compound  space group  system  method  remark  result
orthorhombic WIrO4 (tungsten iridium oxide)  #65  biaxial ε∥ = -0.5%, (100) plane  DFT (LDA)  -  density of states within about 0.2 eV of the Fermi level 0.262 states/eV per atom; energy relative to the unstrained cell 1.119 meV/atom; mean in-plane stress, positive in tension -3.567 GPa
Hf2ZrN2  R3m  -  PET-OMat-S (machine-learned potential)  -  bulk modulus 188 GPa
hexagonal TaAs (tantalum arsenide)  #189  -  DFT (r2SCAN)  -  volume 19.9 Å³ per atom
orthorhombic intermetallic RuCu2Al4  #65  -  DFT (LDA)  -  volume 13.9 Å³ per atom
AgAlZrTe4  I-4  -  DFT-PBEsol  -  energy of formation -0.34 eV per atom
monoclinic intermetallic Fe2Co3Ni4  #12  -  SevenNet-0 (machine-learned potential)  -  lowest optical phonon at the zone centre (negative if imaginary) 93.19 cm⁻¹
monoclinic Ag2PbSiSe2Te2  #5  -  DFT (LDA)  -  hole mass (harmonic mean over directions) 0.534 m_e
monoclinic Cd5Hg3S7Te  #8  -  PET-OMat-S (machine-learned potential)  without LO-TO splitting  top optical phonon 271 cm⁻¹
trigonal Ba3SrGe2O6  #164  biaxial ε∥ = -1%, (10-10) plane  hybrid DFT (HSE06)  -  calculated band gap 3.17 eV
tetragonal intermetallic ZnCd3Ta2Pd18  #107  -  hybrid DFT (HSE06)  -  volume 15.5 Å³ per atom
tetragonal Pb2SeTe  #123  -  GFN1-xTB (tight binding)  -  volume 28.3 Å³ per atom
monoclinic intermetallic Pt2Cu3Au3  #6  Pm chemical order, 43% hetero-pairs  TM  -  density of states within about 0.2 eV of the Fermi level 0.405 states/eV per atom